First-principles data

Al5PAs2Sb2 [Imm2]
functional: DFT-r2SCAN
effective mass of electrons: 0.35 m0

Zr3S3Se2Te [R3]
functional: rVV10
effective mass of electrons: 0.63 m0

MgZrIrIn [F-43m]
functional: DFT-PBEsol
effective mass of electrons: 1.05 m0

BaSrZnAs2 [Cmc21]
functional: DFT-HSE06
effective mass of electrons: 0.16 m0

RbLi2SbBr6 [R-3]
functional: DFT-r2SCAN
effective mass of electrons: 0.90 m0

PtTeO3 [P2_1/m]
functional: mTASK
effective mass of electrons: 0.73 m0

Ga2Sc2AlN5 [R3m]
functional: DFT-r2SCAN
effective mass of electrons: 0.41 m0

Ag2ZnSiTe4 [I-4]
functional: DFT-HSE06
effective mass of electrons: 0.13 m0

RbTlPb2Cl6 [R3]
functional: DFT-PBEsol
effective mass of electrons: 0.86 m0

Pb2Sb2O7 (lead antimonate) [Imma]
functional: r2SCAN+rVV10
effective mass of electrons: 0.74 m0

NaLiAl2Te4 [I-4]
functional: mBEEF
effective mass of electrons: 0.63 m0

LaAgSe2 [P2/m]
functional: TASK
effective mass of electrons: 0.69 m0

Sc2InYN4 [C2/m]
functional: DFT-r2SCAN
effective mass of electrons: 0.43 m0

MgHgZn3S5 [R3m]
functional: DFT-r2SCAN
effective mass of electrons: 0.20 m0

Sr2Ca4GeO8 [I4/mmm]
functional: vdW-DF
effective mass of electrons: 0.47 m0

SrPbWMoO8 [I-4]
functional: DFT (LDA)
effective mass of electrons: 1.36 m0

Zr2TaNb5Se12 [P1]
functional: DFT-PBEsol
effective mass of electrons: 0.73 m0

Rb2NaLiS2 [P-4m2]
functional: r2SCAN-L
effective mass of electrons: 0.33 m0

ZnAl2SnN4 [I-4]
functional: DFT-PBEsol
effective mass of electrons: 0.20 m0

CaAg2Te2 [P-3m1]
functional: mBEEF
effective mass of electrons: 0.15 m0

SrCa2P2 [P-3m1]
functional: DFT-PBEsol
effective mass of electrons: 0.70 m0

K2AgTlI4 [P2/m]
functional: TASK
effective mass of electrons: 0.63 m0

Ba2MgO3 [Immm]
functional: DFT-PBEsol
effective mass of electrons: 0.51 m0

CaMg2P2 [P-3m1]
functional: GLLB-SC
effective mass of electrons: 0.44 m0